DFT results

Formula; Symmetry; Case; Theory; Remark; Surface energy [J/m²]
indium aluminum antimonide (In3Al2Sb5); I-4m2, tetragonal; (1 0 0) facet, 9.0 Å film; LDA; doubtful: it includes the strain energy of another functional's geometry; 0.58